We ran SevenNet-0 (machine-learned potential) on a (1 0 0)-oriented TaNb<sub>2</sub>Mo<sub>3</sub> surface [Pmma] (9.1 Å film) and found that its surface formation energy is 2.4 J/m2.
We ran DFT-PBEsol on the (110) surface of Ti3Ru [Fm-3m] (6.6 Å film) and found that its surface formation energy is 2.1 J/m2.